Calculated properties

clean Mo(110) surface, C atom (bonded to H and 2 C, and to 2 Mo of the surface) of intact adsorbed hexafluoroacetylacetone (enol), at a coverage of 0.89/nm² / PBEsol ΔSCF on r²SCAN+rVV10 geometries (remark: not checked against measurements) / core-level C 1s binding-energy shift (relative to C bonded to H and 2 C in gaseous Hhfac, after adding the adsorbate-free surface's work function): -2.43 eV